Relaxed structures from a DFT study of Ni(CH3NC(CH3)NCH2) adsorbed on Al-terminated Ni2Al3(10-11)

They can include metastable forms and reference structures, such as a clean host or a free molecule. Learned potentials proposed many of the starting structures, and made any amorphous part.

A slab (Al60C4H8N2Ni31), relaxed in rev-vdW-DF2 with the first 50 atoms held:
105
Lattice="11.7163 0 0 -5.5533 10.3166 0 0 0 27.5" pbc="T T F"
Al 5.361 1.13 6
Al 1.908 3.193 6
Al -1.546 5.256 6
Al 6.716 7.32 6
Al 3.262 9.383 6
Al 2.685 0.572 6.108
Al 8.154 1.882 6.054
Al -0.769 2.635 6.108
Al 4.7 3.946 6.054
Al 7.493 4.698 6.108
Al 1.246 6.009 6.054
Al 4.039 6.762 6.108
Al -2.208 8.072 6.054
Al 0.585 8.825 6.108
Al 6.055 10.136 6.054
Ni 9.837 0.777 7.418
Ni 6.383 2.841 7.418
Ni 2.929 4.904 7.418
Ni -0.524 6.967 7.418
Ni -3.978 9.031 7.418
Ni 7.162 0.221 7.528
Ni 3.708 2.284 7.528
Ni 0.254 4.348 7.528
Ni -3.2 6.411 7.528
Ni 5.063 8.474 7.528
Al 2.598 0.427 8.839
Al -0.856 2.49 8.839
Al 7.407 4.553 8.839
Al 3.953 6.617 8.839
Al 0.499 8.68 8.839
Al 5.391 1.179 8.892
Al 8.184 1.932 8.946
Al 1.937 3.243 8.892
Al 4.73 3.995 8.946
Al -1.517 5.306 8.892
Al 1.276 6.059 8.946
Al 6.746 7.369 8.892
Al -2.178 8.122 8.946
Al 3.292 9.433 8.892
Al 6.085 10.185 8.946
Ni 7.074 0.074 10.257
Ni 3.62 2.138 10.257
Ni 0.166 4.201 10.257
Ni -3.287 6.264 10.257
Ni 4.975 8.328 10.257
Ni 0.945 1.582 10.366
Ni 9.207 3.645 10.366
Ni 5.753 5.708 10.366
Ni 2.299 7.771 10.366
Ni -1.155 9.835 10.366
Al 8.126 1.807 11.624
Al 1.195 5.929 11.642
Al -2.268 8.006 11.62
Al 2.625 0.472 11.745
Al 1.968 3.293 11.744
Al 4.652 3.845 11.68
Al 7.422 4.567 11.704
Al 3.979 6.659 11.722
Al 0.505 8.692 11.695
Al 3.307 9.486 11.749
Al 5.987 10.036 11.68
Al 5.433 1.211 11.785
Al -0.832 2.543 11.759
Al -1.504 5.365 11.756
Al 6.773 7.397 11.757
Ni 0.838 1.412 13.149
Ni 9.911 0.84 13.233
Ni 6.437 2.946 13.239
Ni 9.098 3.446 13.235
Ni 2.983 4.989 13.198
Ni 5.633 5.527 13.218
Ni 2.198 7.596 13.198
Ni -3.981 9.098 13.239
Ni -1.278 9.628 13.208
Ni -0.459 7.061 13.255
Al 7.932 1.514 14.334
Al -2.445 7.695 14.333
Al 1.936 3.148 14.417
Al 7.564 4.831 14.436
Al -1.483 5.2 14.437
Al 1.116 5.73 14.42
Al 0.682 8.983 14.412
Al 3.406 9.315 14.425
Al 5.257 1.18 14.491
Al 3.999 6.724 14.527
Al 6.565 7.399 14.451
Al 2.62 0.411 14.579
Al 4.58 3.772 14.565
Al -0.811 2.595 14.657
Al 6.031 10.1 14.681
Ni 3.523 2.119 15.881
N 0.18 0.758 16.406
N 2.478 0.377 16.543
C -0.863 1.771 16.566
H 9.871 1.299 16.728
H -1.333 9.55 16.803
C 1.295 0.847 17.104
H -0.657 2.474 17.382
C -2.23 9.824 17.378
H -2.773 8.899 17.644
H 1.423 2.646 18.283
H -1.887 10.311 18.304
C 1.339 1.556 18.433
H 2.213 1.242 19.014
H 0.43 1.365 19.02

A slab (Al60C4H8N2Ni31), relaxed in rev-vdW-DF2 with the first 50 atoms held:
105
Lattice="11.7163 0 0 -5.5533 10.3166 0 0 0 27.5" pbc="T T F"
Al 5.361 1.13 6
Al 1.908 3.193 6
Al -1.546 5.256 6
Al 6.716 7.32 6
Al 3.262 9.383 6
Al 2.685 0.572 6.108
Al 8.154 1.882 6.054
Al -0.769 2.635 6.108
Al 4.7 3.946 6.054
Al 7.493 4.698 6.108
Al 1.246 6.009 6.054
Al 4.039 6.762 6.108
Al -2.208 8.072 6.054
Al 0.585 8.825 6.108
Al 6.055 10.136 6.054
Ni 9.837 0.777 7.418
Ni 6.383 2.841 7.418
Ni 2.929 4.904 7.418
Ni -0.524 6.967 7.418
Ni -3.978 9.031 7.418
Ni 7.162 0.221 7.528
Ni 3.708 2.284 7.528
Ni 0.254 4.348 7.528
Ni -3.2 6.411 7.528
Ni 5.063 8.474 7.528
Al 2.598 0.427 8.839
Al -0.856 2.49 8.839
Al 7.407 4.553 8.839
Al 3.953 6.617 8.839
Al 0.499 8.68 8.839
Al 5.391 1.179 8.892
Al 8.184 1.932 8.946
Al 1.937 3.243 8.892
Al 4.73 3.995 8.946
Al -1.517 5.306 8.892
Al 1.276 6.059 8.946
Al 6.746 7.369 8.892
Al -2.178 8.122 8.946
Al 3.292 9.433 8.892
Al 6.085 10.185 8.946
Ni 7.074 0.074 10.257
Ni 3.62 2.138 10.257
Ni 0.166 4.201 10.257
Ni -3.287 6.264 10.257
Ni 4.975 8.328 10.257
Ni 0.945 1.582 10.366
Ni 9.207 3.645 10.366
Ni 5.753 5.708 10.366
Ni 2.299 7.771 10.366
Ni -1.155 9.835 10.366
Al 8.129 1.795 11.642
Al 4.665 3.852 11.63
Al 1.189 5.925 11.634
Al -2.271 8.009 11.643
Al 2.608 0.452 11.722
Al 1.977 3.288 11.719
Al 7.434 4.565 11.71
Al 3.985 6.669 11.736
Al 0.503 8.696 11.691
Al 5.985 10.035 11.704
Al 5.425 1.215 11.772
Al -0.831 2.54 11.761
Al -1.504 5.366 11.755
Al 6.781 7.41 11.772
Al 3.299 9.477 11.78
Ni 5.656 5.514 13.145
Ni 0.828 1.418 13.182
Ni 9.098 3.458 13.241
Ni 2.986 4.979 13.218
Ni -0.49 7.082 13.247
Ni 2.18 7.567 13.167
Ni -1.25 9.655 13.203
Ni 9.928 0.84 13.254
Ni 6.458 2.908 13.27
Ni -3.971 9.152 13.306
Al 8.014 1.518 14.39
Al 1.912 3.185 14.373
Al 4.561 3.691 14.403
Al -1.555 5.261 14.439
Al 1.063 5.722 14.404
Al -2.419 7.804 14.403
Al 0.703 8.924 14.419
Al 2.719 0.637 14.472
Al 5.351 1.117 14.478
Al 7.524 4.812 14.45
Al 4.006 6.678 14.542
Al 6.582 7.384 14.457
Al 3.431 9.253 14.468
Al -0.786 2.655 14.632
Al 6.013 10.136 14.815
Ni 5.011 8.224 15.979
N -0.172 0.674 16.555
C -0.431 2.122 16.565
H 0.432 2.698 16.955
H 10.417 2.361 17.207
N 5.642 8.976 17.599
C 5.91 10.278 17.69
H 5.468 7.102 18.504
C 5.745 8.128 18.781
H 0.323 1.637 18.923
C -0.056 0.616 19.03
H 6.773 8.098 19.185
H 0.655 0.034 19.634
H 10.714 0.654 19.593
H 5.066 8.452 19.588

A slab (Al60C4H8N2Ni31), relaxed in rev-vdW-DF2 with the first 50 atoms held:
105
Lattice="11.7163 0 0 -5.5533 10.3166 0 0 0 27.5" pbc="T T F"
Al 5.361 1.13 6
Al 1.908 3.193 6
Al -1.546 5.256 6
Al 6.716 7.32 6
Al 3.262 9.383 6
Al 2.685 0.572 6.108
Al 8.154 1.882 6.054
Al -0.769 2.635 6.108
Al 4.7 3.946 6.054
Al 7.493 4.698 6.108
Al 1.246 6.009 6.054
Al 4.039 6.762 6.108
Al -2.208 8.072 6.054
Al 0.585 8.825 6.108
Al 6.055 10.136 6.054
Ni 9.837 0.777 7.418
Ni 6.383 2.841 7.418
Ni 2.929 4.904 7.418
Ni -0.524 6.967 7.418
Ni -3.978 9.031 7.418
Ni 7.162 0.221 7.528
Ni 3.708 2.284 7.528
Ni 0.254 4.348 7.528
Ni -3.2 6.411 7.528
Ni 5.063 8.474 7.528
Al 2.598 0.427 8.839
Al -0.856 2.49 8.839
Al 7.407 4.553 8.839
Al 3.953 6.617 8.839
Al 0.499 8.68 8.839
Al 5.391 1.179 8.892
Al 8.184 1.932 8.946
Al 1.937 3.243 8.892
Al 4.73 3.995 8.946
Al -1.517 5.306 8.892
Al 1.276 6.059 8.946
Al 6.746 7.369 8.892
Al -2.178 8.122 8.946
Al 3.292 9.433 8.892
Al 6.085 10.185 8.946
Ni 7.074 0.074 10.257
Ni 3.62 2.138 10.257
Ni 0.166 4.201 10.257
Ni -3.287 6.264 10.257
Ni 4.975 8.328 10.257
Ni 0.945 1.582 10.366
Ni 9.207 3.645 10.366
Ni 5.753 5.708 10.366
Ni 2.299 7.771 10.366
Ni -1.155 9.835 10.366
Al 4.652 3.862 11.641
Al -2.268 8.014 11.629
Al 5.439 1.225 11.748
Al 8.135 1.781 11.655
Al 1.962 3.293 11.739
Al 7.408 4.564 11.684
Al 1.192 5.932 11.651
Al 3.977 6.655 11.73
Al 6.782 7.41 11.748
Al 0.512 8.711 11.719
Al 5.99 10.04 11.694
Al 2.628 0.472 11.762
Al -0.82 2.531 11.758
Al -1.498 5.367 11.755
Al 3.311 9.475 11.769
Ni 9.911 0.83 13.226
Ni 0.856 1.4 13.198
Ni 9.104 3.501 13.15
Ni 2.969 4.98 13.238
Ni 5.628 5.505 13.204
Ni 2.204 7.598 13.21
Ni -3.973 9.134 13.241
Ni -1.268 9.64 13.212
Ni 6.46 2.936 13.253
Ni -0.479 7.058 13.264
Al 5.389 1.102 14.427
Al 1.831 3.193 14.41
Al 4.501 3.609 14.408
Al 7.573 4.86 14.406
Al 1.114 5.785 14.445
Al 6.563 7.406 14.413
Al -2.451 7.736 14.36
Al 8.028 1.679 14.463
Al -1.483 5.194 14.451
Al 4.024 6.714 14.533
Al 0.64 8.892 14.474
Al 3.379 9.302 14.479
Al 2.733 0.555 14.638
Al -0.832 2.578 14.603
Al 6.114 10.102 14.813
Ni 9.723 0.78 15.8
N 0.733 0.044 16.57
C 2.198 0.128 16.56
H -2.884 9.486 16.867
H 2.561 0.911 17.246
N 10.445 0.652 17.524
C 0.023 0.359 17.666
H 8.596 1.137 18.363
C 9.615 0.9 18.697
C 0.678 0.393 19.019
H -3.938 10.143 19.017
H 0.905 1.429 19.319
H 9.981 1.754 19.293
H 9.552 0.017 19.358
H 6.173 10.29 19.783

A slab (Al60C4H8N2Ni31), relaxed in rev-vdW-DF2 with the first 50 atoms held:
105
Lattice="11.7163 0 0 -5.5533 10.3166 0 0 0 27.5" pbc="T T F"
Al 5.361 1.13 6
Al 1.908 3.193 6
Al -1.546 5.256 6
Al 6.716 7.32 6
Al 3.262 9.383 6
Al 2.685 0.572 6.108
Al 8.154 1.882 6.054
Al -0.769 2.635 6.108
Al 4.7 3.946 6.054
Al 7.493 4.698 6.108
Al 1.246 6.009 6.054
Al 4.039 6.762 6.108
Al -2.208 8.072 6.054
Al 0.585 8.825 6.108
Al 6.055 10.136 6.054
Ni 9.837 0.777 7.418
Ni 6.383 2.841 7.418
Ni 2.929 4.904 7.418
Ni -0.524 6.967 7.418
Ni -3.978 9.031 7.418
Ni 7.162 0.221 7.528
Ni 3.708 2.284 7.528
Ni 0.254 4.348 7.528
Ni -3.2 6.411 7.528
Ni 5.063 8.474 7.528
Al 2.598 0.427 8.839
Al -0.856 2.49 8.839
Al 7.407 4.553 8.839
Al 3.953 6.617 8.839
Al 0.499 8.68 8.839
Al 5.391 1.179 8.892
Al 8.184 1.932 8.946
Al 1.937 3.243 8.892
Al 4.73 3.995 8.946
Al -1.517 5.306 8.892
Al 1.276 6.059 8.946
Al 6.746 7.369 8.892
Al -2.178 8.122 8.946
Al 3.292 9.433 8.892
Al 6.085 10.185 8.946
Ni 7.074 0.074 10.257
Ni 3.62 2.138 10.257
Ni 0.166 4.201 10.257
Ni -3.287 6.264 10.257
Ni 4.975 8.328 10.257
Ni 0.945 1.582 10.366
Ni 9.207 3.645 10.366
Ni 5.753 5.708 10.366
Ni 2.299 7.771 10.366
Ni -1.155 9.835 10.366
Al 8.102 1.798 11.62
Al 4.654 3.851 11.646
Al 5.997 10.063 11.643
Al -0.837 2.532 11.744
Al 7.442 4.601 11.724
Al -1.469 5.37 11.698
Al 1.215 5.919 11.656
Al 3.967 6.656 11.71
Al -2.267 7.99 11.654
Al 0.506 8.68 11.71
Al 2.629 0.493 11.768
Al 5.416 1.202 11.788
Al 1.957 3.301 11.755
Al 6.768 7.424 11.75
Al 3.304 9.468 11.778
Ni 5.668 5.553 13.134
Ni 0.817 1.417 13.209
Ni 6.426 2.925 13.198
Ni 9.077 3.44 13.183
Ni 2.998 4.993 13.204
Ni 2.175 7.582 13.225
Ni -1.26 9.659 13.153
Ni 9.86 0.84 13.274
Ni -0.445 7.014 13.314
Ni -3.929 9.115 13.258
Al -1.727 5.32 14.322
Al 7.914 1.564 14.385
Al 2.022 3.108 14.438
Al 6.771 7.255 14.44
Al 5.902 9.864 14.428
Al 5.225 1.184 14.516
Al -0.835 2.619 14.531
Al 4.633 3.829 14.481
Al 7.455 4.658 14.527
Al 1.138 5.699 14.491
Al 4.078 6.774 14.484
Al -2.307 7.91 14.464
Al 0.615 8.952 14.46
Al 3.267 9.327 14.489
Al 2.656 0.515 14.636
Ni 3.62 2.29 15.934
N 1.137 4.179 15.895
C -0.168 3.512 16.257
H -0.861 4.22 16.75
H 0.053 2.71 16.991
C 1.942 4.366 17.047
N 2.99 3.598 17.199
H 0.608 5.911 17.718
C 1.542 5.426 18.031
H 2.325 6.2 18.105
H 4.312 4.809 18.348
H 4.643 3.057 18.37
C 3.844 3.81 18.372
H 1.399 5.016 19.044
H 3.272 3.712 19.309

A slab (Al60C4H8N2Ni31), relaxed in rev-vdW-DF2 with the first 50 atoms held:
105
Lattice="11.7163 0 0 -5.5533 10.3166 0 0 0 27.5" pbc="T T F"
Al 5.361 1.13 6
Al 1.908 3.193 6
Al -1.546 5.256 6
Al 6.716 7.32 6
Al 3.262 9.383 6
Al 2.685 0.572 6.108
Al 8.154 1.882 6.054
Al -0.769 2.635 6.108
Al 4.7 3.946 6.054
Al 7.493 4.698 6.108
Al 1.246 6.009 6.054
Al 4.039 6.762 6.108
Al -2.208 8.072 6.054
Al 0.585 8.825 6.108
Al 6.055 10.136 6.054
Ni 9.837 0.777 7.418
Ni 6.383 2.841 7.418
Ni 2.929 4.904 7.418
Ni -0.524 6.967 7.418
Ni -3.978 9.031 7.418
Ni 7.162 0.221 7.528
Ni 3.708 2.284 7.528
Ni 0.254 4.348 7.528
Ni -3.2 6.411 7.528
Ni 5.063 8.474 7.528
Al 2.598 0.427 8.839
Al -0.856 2.49 8.839
Al 7.407 4.553 8.839
Al 3.953 6.617 8.839
Al 0.499 8.68 8.839
Al 5.391 1.179 8.892
Al 8.184 1.932 8.946
Al 1.937 3.243 8.892
Al 4.73 3.995 8.946
Al -1.517 5.306 8.892
Al 1.276 6.059 8.946
Al 6.746 7.369 8.892
Al -2.178 8.122 8.946
Al 3.292 9.433 8.892
Al 6.085 10.185 8.946
Ni 7.074 0.074 10.257
Ni 3.62 2.138 10.257
Ni 0.166 4.201 10.257
Ni -3.287 6.264 10.257
Ni 4.975 8.328 10.257
Ni 0.945 1.582 10.366
Ni 9.207 3.645 10.366
Ni 5.753 5.708 10.366
Ni 2.299 7.771 10.366
Ni -1.155 9.835 10.366
Al 8.133 1.797 11.617
Al 4.661 3.859 11.65
Al 1.192 5.93 11.64
Al -2.286 8.016 11.648
Al 1.971 3.298 11.722
Al 7.425 4.574 11.712
Al -1.5 5.369 11.743
Al 3.977 6.654 11.726
Al 0.501 8.697 11.697
Al 6.001 10.033 11.688
Al 2.626 0.482 11.757
Al 5.438 1.216 11.758
Al -0.824 2.535 11.757
Al 6.772 7.404 11.778
Al 3.309 9.479 11.753
Ni 9.929 0.824 13.241
Ni 0.841 1.417 13.195
Ni 9.089 3.433 13.203
Ni 2.975 4.979 13.22
Ni 5.644 5.528 13.23
Ni -0.473 7.069 13.246
Ni 2.189 7.574 13.2
Ni -3.967 9.136 13.199
Ni -1.266 9.665 13.223
Ni 6.436 2.923 13.251
Al 7.956 1.487 14.33
Al 5.287 1.154 14.445
Al 1.901 3.167 14.375
Al 4.539 3.696 14.444
Al -1.554 5.233 14.42
Al 1.066 5.716 14.42
Al -2.374 7.773 14.414
Al 0.697 8.968 14.417
Al 3.427 9.284 14.429
Al 7.547 4.762 14.461
Al 3.991 6.708 14.538
Al 6.574 7.353 14.498
Al -0.825 2.647 14.625
Al 2.648 0.519 14.655
Al 6.01 10.144 14.767
Ni -3.897 8.855 15.748
N 0.065 0.871 16.498
C -0.906 1.962 16.558
N 2.254 0.142 16.713
H 9.806 1.559 16.772
H -1.387 9.682 17.061
C 1.206 0.929 17.158
H -0.663 2.727 17.306
C 3.449 0.028 17.564
H 3.948 1.002 17.717
H 1.845 2.836 17.911
C 1.425 1.888 18.291
H -2.344 9.9 18.544
H 0.482 2.116 18.802
H 2.132 1.486 19.024
